Simulation summary

At the DFT (PBEsol) level, cubic V3Ga (vanadium-gallium) (Pm-3n) (on the lattice of Nb3Ga) shows a lowest optical phonon at the zone centre (negative if imaginary) of -132.8 cm⁻¹. At the PET-OMAD-S (machine-learned potential) level, rhombohedral Ca3Al2S6 (R3) shows a lowest optical phonon at the zone centre (negative if imaginary) of 51.45 cm⁻¹. According to rVV10, α-germanium monoselenide (-0.5% biaxial strain in the (001) plane) has a lowest optical phonon at the zone centre (negative if imaginary) of 25.25 cm⁻¹. According to r2SCAN meta-GGA, tetragonal PdAuIn2 (P4/mmm) (at 10 GPa) has a lowest optical phonon at the zone centre (negative if imaginary) of 72.21 cm⁻¹. At the r²SCAN+D3(BJ) level, monoclinic LuSbBr6 (C2) shows a lowest optical phonon at the zone centre (negative if imaginary) of 36.71 cm⁻¹. According to PET-MAD-S 1.6 (machine-learned potential), trigonal Ti3V3Al2C4 (P-3m1) has a lowest optical phonon at the zone centre (negative if imaginary) of 82.20 cm⁻¹. According to r2SCAN meta-GGA, orthorhombic Ta2O5 (tantala) (Cmmm) (+5.4% shear strain between [100] and [010]) has a lowest optical phonon at the zone centre (negative if imaginary) of -27.19 cm⁻¹. At the r2SCAN meta-GGA level, orthorhombic Ge2Sn5Si (Cmm2) (-1.5% biaxial strain in the (001) plane) shows a lowest optical phonon at the zone centre (negative if imaginary) of 43.22 cm⁻¹. At the PET-OMat-S (machine-learned potential) level, orthorhombic Cu2GeTe3 (copper germanium telluride) (Imm2) (-0.75% uniaxial strain along [001]) shows a lowest optical phonon at the zone centre (negative if imaginary) of 44.33 cm⁻¹. At the DFT (PBEsol) level, rhombohedral Ga2Al3N5 (R3m) shows a lowest optical phonon at the zone centre (negative if imaginary) of 105.3 cm⁻¹, a mean electronic relative permittivity of 5.102, a mean lattice thermal conductivity at 300 K of 111.5 W/(m K), a lattice thermal conductivity across the c axis at 300 K of 140.0 W/(m K), a mean lattice thermal conductivity at 300 K with a single isotope of each element of 119.5 W/(m K) and a long-wavelength refractive index (mean over directions) of 2.259. According to r2SCAN meta-GGA, cubic Mn2FeSn (F-43m) (remark: doubtful: the result may have an error that comes from the set-up or the analysis) has a lowest optical phonon at the zone centre (negative if imaginary) of -113.1 cm⁻¹. At the DFT (PBEsol) level, Mg3Zn2O5 (Immm) (at 4 GPa) shows a lowest optical phonon at the zone centre (negative if imaginary) of 132.8 cm⁻¹, a mean lattice thermal conductivity at 300 K of 14.85 W/(m K) and a mean lattice thermal conductivity at 300 K with a single isotope of each element of 15.17 W/(m K). At the PET-OMat-S (machine-learned potential) level, trigonal TaTi2W3C3 (P3m1) shows a lowest optical phonon at the zone centre (negative if imaginary) of 46.11 cm⁻¹. At the PET-OMat-S+D3(BJ) (machine-learned potential) level, In3GaAlAs5 (Cm) shows a lowest optical phonon at the zone centre (negative if imaginary) of 42.46 cm⁻¹. According to rVV10, I8BrCl3 (P1) (-2.25% biaxial strain in the (100) plane) has a lowest optical phonon at the zone centre (negative if imaginary) of 18.03 cm⁻¹. According to DFT (PBEsol), rhombohedral SrAg (R-3m) has a lowest optical phonon at the zone centre (negative if imaginary) of 61.55 cm⁻¹. According to HSE06+D3, S (Cmme) (at 1.5 GPa) has a lowest optical phonon at the zone centre (negative if imaginary) of 67.94 cm⁻¹. According to r2SCAN meta-GGA, Rb4H2O2BrCl (Pm) has a lowest optical phonon at the zone centre (negative if imaginary) of 40.33 cm⁻¹, a mean electronic relative permittivity of 2.364 and a long-wavelength refractive index (mean over directions) of 1.538. At the r2SCAN meta-GGA level, β-silicon nitride (+2.25% shear strain between [0001] and [11-20]) shows a lowest optical phonon at the zone centre (negative if imaginary) of 185.1 cm⁻¹. At the PET-OMAD-S (machine-learned potential) level, rhombohedral NaSr2RbCl6 (R3) shows a lowest optical phonon at the zone centre (negative if imaginary) of 61.99 cm⁻¹. According to HSE03, cubic PdMgSn (F-43m) has a lowest optical phonon at the zone centre (negative if imaginary) of 150.6 cm⁻¹. According to r²SCAN+D3(BJ), InTe (R3m) has a lowest optical phonon at the zone centre (negative if imaginary) of 34.83 cm⁻¹. According to rVV10, monoclinic RuSe2 (ruthenium diselenide) (C2/m) has a lowest optical phonon at the zone centre (negative if imaginary) of 97.52 cm⁻¹. At the DFT (PBEsol) level, two-layer pseudowollastonite (CaSiO3) (C2/c) (+2.4% uniaxial strain along [001]) shows a lowest optical phonon at the zone centre (negative if imaginary) of 68.91 cm⁻¹, a mean electronic relative permittivity of 2.913 and a long-wavelength refractive index (mean over directions) of 1.707. In the lab, unstrained CaSiO3 (pseudowollastonite, C2/c) shows a refractive index of 1.611 (at 589 nm).